DFT results

Q: What does r2SCAN+rVV10 give for the (213) surface of Rh2NbIn (I4/mmm)?
A: The surface energy is 2.22 J m-2.